{"formula": "wurtzite ZnO", "sg": "#186", "case": "vacancy-sodium pair (V_O–Na_Zn), charge 0, spin 1/2, about Cs symmetry, nucleus: Zn with 3 O at 1.93 Å, 3.36 Å from the atom with the most spin", "xc": "HSE06", "remark": "this charge is never the stable one; the isotropic part lacks core polarization", "isotropic ⁶⁷Zn hyperfine coupling a [MHz]": 66.1, "axial ⁶⁷Zn hyperfine coupling b (A∥ = a + 2b) [MHz]": 5.82}